Calculated properties

Q: What does PET-OMat-S (machine-learned potential) give for a neutral Al-on-Cu antisite in RhCuAl4 (I422) (24-atom cell, from the pure elements)?
A: The energy of formation is 0.53 eV.